DFT results

crystal; symmetry; functional; result
Ba3Ca3As2P4; P-62m; r²SCAN+rVV10; "hole mass (in the ab plane) 1.0 m_e; hole mass (along c) 0.53 m_e"
Zn3GeF8; Cm; DFT-r2SCAN; "hole mass (along b) 1.9 m_e; hole mass (along c) 2.1 m_e"
NiGaO3; P-1; r²SCAN+U; "hole mass (at 15° from the normal to the ac plane) 2.6 m_e; hole mass (at 41° from the normal to the ab plane) 6.6 m_e; hole mass (at 42° from a) 9.0 m_e"
ZnNiPtO4; Imma; r²SCAN+U; "hole mass (along a) 0.84 m_e; hole mass (along c) 19 m_e"
Cs2Sb4O11; C2/m; DFT-r2SCAN; "hole mass (at 4° from the normal to the ab plane) 12 m_e; hole mass (along b) 16 m_e; hole mass (at 4° from a) 45 m_e"
KZnMoF6; Imma; r²SCAN+U; "hole mass (along c) 23 m_e; hole mass (along a) 35 m_e; hole mass (along b) 46 m_e"
Ra3Sc2AmO9; P-3m1; DFT-r2SCAN; "hole mass (in the ab plane) 2.3 m_e; hole mass (along c) 6.7 m_e"
BaMg2CrN4; Pmn21; DFT-r2SCAN; "hole mass (along c) 0.80 m_e; hole mass (along a) 2.9 m_e; hole mass (along b) 4.0 m_e"
nickelaustinite (CaNi(AsO4)(OH)); -; r²SCAN+U; hole mass (along a) 0.96 m_e
BiCuTe2; Pnma; r²SCAN+rVV10; "hole mass (along c) 0.77 m_e; hole mass (along b) 0.82 m_e; hole mass (along a) 1.3 m_e"
RbBe2CrF8; R-3; r²SCAN+U; hole mass (in the ab plane) 36 m_e
CsRbYb2P2; P4mm; r²SCAN+rVV10; hole mass (in the ab plane) 39 m_e